Compound; Symmetry; System; Functional; Remark; Result
gaseous TeH; -; name: tellurium monohydride; B2GP-PLYP-D3(BJ)//ωB97X-D3(BJ); not checked against measurements; "vertical IE 8.99 eV; AIE 8.98 eV; electron affinity (vertical) 1.93 eV; vertical photodetachment energy of the anion 1.93 eV"
ordered Hf0.5Zr0.5O2; Pc; Cu_Hf, total magnetic moment 1 μB for q = -2 and 0 μB for q = -3; DD-r2SCAN; -; "ε(2-/3-) − Ev 4.53 eV; Ec − ε(2-/3-) 1.80 eV"
MgO; Fm-3m; vacancy of Mg, charge -1, spin 1/2, about C4v symmetry, nucleus: Mg with 6 O at 2.02 to 2.15 Å, 2.15 Å from the atom with the most spin, mean of 4 alike; HSE06; HSE06, which gave the structure, may spread the hole too far; "magnesium-25 quadrupole coupling constant eQV_zz/h 3.82 MHz; EFG asymmetry parameter η 0.84; site spin magnetisation (Voronoi-cell integration) -0.005 electrons; s-projected spin magnetization within the atom's PAW sphere -0.001 electrons; site-projected net spin of p character (PAW sphere) -0.001 electrons; d-projected spin magnetization within the atom's PAW sphere -0.001 electrons"
freestanding ZrO2 membrane with (011) faces and 8 cation layers, derived from the polar oIII polymorph (Pca2_1); -; polar axis along c, under -1.5% biaxial strain, 1 OH⁻ adsorbed on the positive surface and 1 H⁺ on the negative surface per 37 Å² cell; PBEsol on r2SCAN+rVV10 geometries; not checked against measurements; "surface energy σ (mean of both faces, relative to the equally strained crystal and free H2O at 0 K) 1.03 J m-2; energy relative to the bulk monoclinic (P21/c) phase without strain and free H2O at 0 K 357.6 meV per cation; energy of the corresponding bulk at the same strain with respect to unstrained monoclinic (P21/c) bulk 63.0 meV per cation"
amorphous In-Ga-Zn oxide (In:Ga:Zn = 2:1:1); -; "O atom (bonded to 1 In, 1 Ga and 1 Zn; 2.89 Å from the defect) at an O vacancy (charge 0; the missing O was bonded to 1 In, 1 Ga and 1 Zn; nearest metals Ga at 1.4 Å, In at 1.8 Å, Zn at 2.0 Å, In at 3.6 Å and In at 3.8 Å)"; r2SCAN; "not checked against measurements; a learned potential made the glass; with the core hole its sign may differ"; "initial-state ΔBE(O 1s) vs. the O mean in the defect-free film -0.17 eV; initial-state chemical shift of the O 1s XPS binding energy from the same atom's defect-free value -0.11 eV"
*CH2C(C)C(C)CH2O → *CH2C(C)C(C)CH2 + *O over Ru(0001); -; -; harmonic transition-state theory on rev-vdW-DF2; this method missed its lab check on barriers; "log10(k1/s⁻¹), forward step, T = 200 °C 8.6; log10(k1/s⁻¹), forward step, T = 300 °C 9.4; log10(k1/s⁻¹), forward step, T = 400 °C 10.0; log10 of the reverse reaction rate per site in s⁻¹ at unit coverages and 300 °C -1.6"
cubic In2O3; -; (Zn_In–H_i) defect complex, S = 1/2 center of charge +1 and roughly C1 symmetry, on the In site coordinated by 6 O at 2.19 Å on average; HSE06; -; "net spin magnetization summed over all H sites 0.00 electrons; net spin magnetization summed over all In sites -0.03 electrons; net spin magnetization summed over all O sites 1.02 electrons; net spin magnetization summed over all Zn sites 0.00 electrons"
non-crystalline SiCN hydrogenated to 39 at.% H (cell formula Si36N22C28H54); -; reaction Si-H + H2O → Si-OH + H2 of one molecule with one Si-H bond, one site selected for low TS energy, d(Si–H) = 1.5 Å, attacked Si with 1 H, 1 N and 2 C neighbors, leaving H with 1 Si; transition-state theory on r2SCAN+rVV10; "not checked against measurements; the glass is a bond-switching model; no tunnelling or back reaction"; "log10 of the pre-exponential factor in s⁻¹ at 25 °C, including the zero-point contribution 13.4; log10(k/s⁻¹) at 400 °C, with the molecule already next to the bond -0.3; log10 per-bond rate (s⁻¹, equilibrated with 1 bar of gas, 400 °C) -3.2; log10 of the pre-exponential factor in s⁻¹ at 400 °C, including the zero-point contribution 12.1; log10(k/s⁻¹) at 900 °C, with the molecule already next to the bond 4.5; log10 per-bond rate (s⁻¹, equilibrated with 1 bar of gas, 900 °C) 0.5"
substitutional Ir on the Ru site in amorphous Ru50Ta50; -; averaged over the different sites; r2SCAN; "this method missed its lab check; a learned potential made the glass; only 2 sites gave a value; sites were chosen for an easy hop of the host's atom"; relative activation energy for vacancy hopping vs Ru (barrier difference less binding) 0.15 eV
aqueous conversion of [ReO3(HO2)(H2O2)(H2O)] (distorted octahedral, singlet, ligand bound by 1 O and 1 OH, protonated at O ×2 and coordinated O) to [ReO2(HO2)(O2)] (trigonal bipyramidal, singlet, ligand bound by 3 O, protonated at O); -; "balanced by liquid water; ligand, in any protonation state: peroxide"; PBE0-D3(BJ)/SMD//B3LYP-D4 with no outer waters; not checked against measurements; ΔG° at 25 °C -24.4 kJ mol⁻¹
Ir; Fm-3m; isotropic in-plane tensile strain, (111) orientation, out-of-plane lattice spacing optimized; PBEsol; -; "in-plane Cauchy stress (σ1 + σ2)/2 under 0.8% biaxial strain 6.55 GPa; in-plane Cauchy stress (σ1 + σ2)/2 under 2% biaxial strain 15.1 GPa; in-plane Cauchy stress (σ1 + σ2)/2 under 4% biaxial strain 26.6 GPa; in-plane Cauchy stress (σ1 + σ2)/2 under 6% biaxial strain 35.2 GPa"
monoclinic HfO2; P21/c; interstitial Mn; r2SCAN with HSE06 band edges; "a lower state may be missing; less sure for a partly filled d or f shell; the host's gap may be too narrow"; "ε(2+/1+) − Ev 3.93 eV; Ec − ε(2+/1+) 1.75 eV; ε(1-/2-) − Ev 5.35 eV; Ec − ε(1-/2-) 0.34 eV"
substitutional Cl on the O site in amorphous In-Zn-O (In:Zn = 1:3); -; on a fourfold-coordinated O site with Zn (1.92, 2.15 Å) and In (2.17, 2.43 Å) neighbors in the defect-free host; r2SCAN; "a learned potential made the glass; not checked against measurements; one site in one model"; "ΔE_rxn of O vacancy filling (½Cl2 reference, charge 0 → +1, EF = EC, negative when favored) -2.11 eV; ΔE_rxn of O vacancy filling (½Cl2 reference, charge +2 → +1, EF = EC, negative when favored) -1.59 eV"
MoHCp(CO)3/HCOOH thermal ALD process for Mo on Mo(110); -; doses: 10 Pa for 2 s then 100 Pa for 10 s, with 5 s purges; a mean-field microkinetic model on r2SCAN+rVV10//rev-vdW-DF2 (worse than guessing on published processes); "this model missed its lab check; the model has no sink for the precursor's carbon, so any that stays limits growth; saturation is unsure, as dense layers rebuild the surface; no growth of Mo, with solid MoO2 favoured; that may be false, as this functional puts deposition too far uphill; not yet steady"; net Mo GPC at 200 °C 0.00 atoms/nm²
low quartz (O2Si); -; (B_Si–V_O) defect complex, net magnetization 0 μB (q = +1), 1 μB (q = 0), metastable geometry for q = 0; DD-r2SCAN; "other motions may carry the capture; one vibration describes it poorly; from an extrapolated curve; such barriers missed their lab check, and real ones can be far lower"; Marcus barrier for valence-band hole capture by the 0 charge state 0.70 eV
gas-phase reaction WOBr4 + SiH4 → W(O)HBr3 + SiH3Br; -; -; transition-state theory on r2SCAN-D4//PBE0-D3(BJ); not checked against measurements; "log10 of the rate per molecule in s⁻¹ at a co-reactant partial pressure of 100 Pa and 200 °C -6.0; log10 of the rate per molecule in s⁻¹ at a co-reactant partial pressure of 100 Pa and 300 °C -4.5; log10 of the rate per molecule in s⁻¹ at a co-reactant partial pressure of 100 Pa and 400 °C -3.4"
Br–Cs pair (neutral atoms, isolated); -; most stable electronic state found, E = 0 for the dissociated atoms; scalar-relativistic Hartree-Fock; not checked against measurements; "interaction energy at a separation of 2.2 Å 2.396 eV; interaction energy at a separation of 2.4 Å -0.445 eV; interaction energy at a separation of 2.6 Å -1.979 eV"
SiZr2; I4/mcm; -; RPBE + defect scattering theory; "not checked against measurements; this defect holds the excess only below a site fraction of about 1e-04 at 400 °C"; Δρ0 per at.% excess Zr, Si-vacancy-compensated, dilute limit 20.2 uOhm cm
Sc4Rh7Ge6; Im-3m; r2SCAN structure; HSE06 + Boltzmann transport with a constant mean free path; the same calculation in r2SCAN missed its lab check; ordinary RH at 295 K (low-field limit, negative if electron-like) 3.42 ×10⁻¹⁰ m³/C
Al(hfac)Cl2 adsorbed on Al-terminated θ-CuAl2(001); -; hfac: hexafluoroacetylacetonate; optB88-vdW//rev-vdW-DF2; the same calculation in rev-vdW-DF2 missed its lab check on binding energies; "Gibbs adsorption energy within the harmonic approximation at 200 °C and 10 Pa -1.40 eV; Gibbs adsorption energy within the harmonic approximation at 300 °C and 10 Pa -1.09 eV; Gibbs adsorption energy within the harmonic approximation at 400 °C and 10 Pa -0.79 eV"
H_i in a-In-Ga-O (In:Ga = 3:1); -; 180-atom cell, configuration 3; DD-PBE0; "a learned potential made the glass; the activation energy is too high, to judge by measurements"; migration energy for long-range transport measured from the global-minimum site, charge state +1 1.28 eV
N on O's site in amorphous InGaZnO4 of low density (5.53 g/cm³); -; at an O site originally bonded to Ga at 1.87 Å, In at 2.11 Å, In at 2.24 Å, In at 2.42 Å, Fermi level at the conduction band minimum, against ½N2 and ½O2; r2SCAN; "a learned potential made the glass; not checked against measurements, and a related check on crystals missed; one site in one model"; E^f (q = -1) 4.11 eV
AgCl(100) surface; -; reaction Ag* + Cl* + HNMe2(g) → Ag(NMe2)* + HCl(g) at a top Ag atom (originally bonded to 4 Cl), A = 1.81 nm² per surface cell; RPBE//r2SCAN+rVV10; "not checked against measurements; includes a rearrangement of the surface; the whole slab distorted, so it may not be the real surface"; ΔE_uptake of the ligand 1.41 eV
gas-phase reaction Y(OiPr)3 → Y(OiPr)2 + OiPr; -; -; CCSD(T)//PBE0-D3(BJ); not checked against measurements; ΔH_diss(298 K) of the bond 471.4 kJ mol⁻¹
a-Al2O3 (7.2 F/nm²); -; "Cl atom (in Cl3Hf; bonded to Hf; Cl-Hf 2.32 Å; one of 2 alike) of reacted HfCl4 (split into Cl3Hf (on F and O) and Cl (on Al)), coverage 0.90 × 10¹⁴ cm⁻²"; HSE06 ΔSCF on r2SCAN+rVV10 geometries; "not checked against measurements; one small patch, and a learned potential made the glass; the surface is metastable, as it has a lower form; other products may be lower"; ΔEB(Cl 2p3/2) relative to Hf-bonded Cl in HfCl4 gas -1.08 eV
gas-phase reaction BeF2 → BeF + F; -; -; a collision-limit estimate on CCSD(T)//PBE0-D3(BJ); not checked against measurements; "log10 of an upper bound on the high-pressure rate constant in s⁻¹ at 200 °C -60.1; log10 of an upper bound on the high-pressure rate constant in s⁻¹ at 300 °C -46.6; log10 of an upper bound on the high-pressure rate constant in s⁻¹ at 400 °C -37.2"
amorphous In-Zn oxide (In:Zn = 1:5); -; "O atom (bonded to 4 Zn; 3.91 Å from the defect) at an O vacancy holding one H (charge -1; as H on metal; the missing O was bonded to 1 In and 3 Zn; nearest metals Zn at 1.8 Å, Zn at 2.2 Å, In at 2.3 Å, Zn at 2.5 Å and Zn at 3.1 Å)"; LAK on r2SCAN geometries; "such values missed their lab check; a learned potential made the glass; it may ionize in a larger cell; metals trap two of the electrons, and in HSE06 such forms are almost never as stable as charge +1"; oxygen-17 quadrupolar coupling C_Q 1.23 MHz
AlN(10-10), with one F on each top Al and one H on each top N; -; etch step *AlF + HF(g) → *AlF-F + H (on 1 N) (HF splitting its H-F bond), 0.93 nm² cell; HSE06-D3(BJ)//r2SCAN+rVV10; -; "computed band gap of the thin slab before the reaction step, including surface states 6.05 eV; highest occupied level of the slab relative to the vacuum level before reaction -9.18 eV; slab LUMO energy vs. vacuum before the reaction step -3.14 eV; computed bandgap of the thin slab with surface states in the adsorbed-product configuration 6.04 eV"
MoSi2; I4/mmm; C11b phase, under uniaxial tensile stress along [100]; r2SCAN; "not checked against measurements; approximate; only a few wavevectors were tested"; "true stress at the onset of the first instability (soft phonon mode) 38.8 GPa; tensile engineering strain at first instability 14.7 %"
clean Co(0001) surface; -; "surface Co atom (bonded to 9 Co, and to S of the adsorbate; 0.1 Å above the adsorbate-free surface's top heavy atom; one of 2 alike) beside the adsorbed product of the step EtSH → SEt* + H* (EtSH dissociates at a bond to H), coverage 1.19 × 10¹⁴ cm⁻²"; PBEsol ΔSCF on r2SCAN+rVV10 geometries; "its lab check passed, but had no case like this; its calibration, in a metal, may not carry over; the product may have lower forms; about the mean of a spin-split line"; BE(Co 2p3/2) relative to the Fermi edge with single-line experimental calibration 778.18 eV
CuS2; Pnnm; -; RPBE; not checked against measurements; "ρ₀λ product along a (constant mean free path approximation) 10.0 ×10⁻¹⁶ Ω m²; product of bulk resistivity and electron mean free path for current along b, with constant mean free path 15.7 ×10⁻¹⁶ Ω m²; ρ₀λ product along c (constant mean free path approximation) 14.0 ×10⁻¹⁶ Ω m²; orientation-averaged ρ₀λ figure of merit in the constant-mean-free-path approximation 12.8 ×10⁻¹⁶ Ω m²"
thermal ALD of RuAl on Al-terminated RuAl(100) from Ru(acac)2(CO)2, then AlH3(N(CH3)3); -; doses: 10 Pa for 2 s then 100 Pa for 10 s, with 5 s purges, acac: acetylacetonate; a mean-field microkinetic model on r2SCAN+rVV10//rev-vdW-DF2 (worse than guessing on published processes); "this model missed its lab check; the model has no sink for the precursor's carbon, so any that stays limits growth; some by-products' volatility is assumed; no growth of RuAl, with solid Al2O3 favoured; that may be false, as this functional puts deposition too far uphill"; "net Al GPC at 100 °C 0.00 atoms/nm²; net Ru GPC at 100 °C 0.00 atoms/nm²"